Calculated properties

r2SCAN+rVV10 shifted to the HSE06 gap gives C15H10BrClO [No. 2] a calculated absorption edge offset above Eg of 0.16 eV.
r2SCAN shifted to the HSE06 gap predicts that RbOsV2O8 [P-1] has a calculated absorption edge offset above Eg of 0.07 eV, an energy at which direct absorption first reaches 10 per micrometre of 2.43 eV, an α_dir(589 nm) of 4.0 per μm and a limiting efficiency of a 0.5-micrometre-thick solar cell based on the direct absorption spectrum of 19.8 %.
r2SCAN+rVV10 shifted to the HSE06 gap predicts that HfTeS4 [No. 10] has a calculated absorption edge offset above Eg of 0.16 eV and an α_dir(589 nm) of 10 per μm.
r2SCAN+U shifted to the HSE06 gap gives MgCo3FeO8 [No. 12] a calculated absorption edge offset above Eg of 0.07 eV and a limiting efficiency of a 0.5-micrometre-thick solar cell based on the direct absorption spectrum of 10.6 %.
r2SCAN+U+rVV10 shifted to the HSE06 gap predicts that Co(O2)F2 [No. 13] has a calculated absorption edge offset above Eg of 0.05 eV.
r2SCAN+U+rVV10 shifted to the HSE06 gap gives RbFe2AuBr8 [No. 2] a calculated absorption edge offset above Eg of 0.12 eV and a limiting efficiency of a 0.5-micrometre-thick solar cell based on the direct absorption spectrum of 12.8 %.
r2SCAN+rVV10 shifted to the HSE06 gap gives IrMoSe4 [No. 1] a calculated absorption edge offset above Eg of 0.07 eV, an energy at which direct absorption first reaches 10 per micrometre of 1.72 eV, an α_dir(589 nm) of 19 per μm and a limiting efficiency of a 0.5-micrometre-thick solar cell based on the direct absorption spectrum of 31.2 %.
r2SCAN+rVV10 shifted to the HSE06 gap predicts that C36H22F10 [No. 2] has a calculated absorption edge offset above Eg of 0.09 eV and an α_dir(589 nm) of 1.1 per μm.